compound	space group	case	experiment	method	result
monoclinic Mg<sub>2</sub>Si<sub>2</sub>AsP<sub>3</sub>	No. 5	-	-	DFT (r2SCAN)	rigidity modulus 36 GPa; E 94 GPa
monoclinic AlAg<sub>3</sub>Mg	No. 14	-	-	DFT (r2SCAN)	rigidity modulus 27 GPa; E 74 GPa
Gd2S3-type Y<sub>2</sub>O<sub>3</sub>	-	start: r²SCAN	Y2O3 (Ia-3): band gap = 5.6 eV (approximate value)	GW (G₀W₀@r2SCAN)	computed E<sub>g</sub> 4.82 eV
LaNi3B	Imma	-	-	DFT (r2SCAN)	rigidity modulus 51 GPa; E 135 GPa
Ba6PtTi5O18	P3m1	-	-	r2SCAN+rVV10	rigidity modulus 79 GPa; E 200 GPa
monoclinic CuYTe<sub>2</sub>	No. 10	-	-	hybrid DFT (HSE06)	total magnetic moment per atom 0.00 Bohr magnetons per atom
monoclinic Zr<sub>3</sub>GaS<sub>3</sub>	No. 11	-	-	DFT (r2SCAN)	total magnetic moment per atom 0.00 Bohr magnetons per atom
triclinic SnGa<sub>8</sub>Cd<sub>15</sub>Ag<sub>8</sub>S<sub>32</sub>(11-1) surface	No. 1	-	-	DFT (r2SCAN)	surface energy σ 0.37 J m⁻²